optB88-vdW//r2SCAN+rVV10 predicts that the reaction Cl* + Hf(NEtMe)4 → NEtMe* + HfCl(NEtMe)3 (Hf(NEtMe)4 = tetrakis(ethylmethylamido)hafnium) on β-Si$_{3}$N$_{4}$(0001) (surface coverage per nm²: 6.0 Cl, 6.0 NH) (A = 1.50 nm² per cell) (remark: r2SCAN+rVV10 missed its lab check on barriers) has an activation barrier from the adsorbed state of 2.40 eV and a saddle-point energy relative to the isolated reactants of 1.50 eV.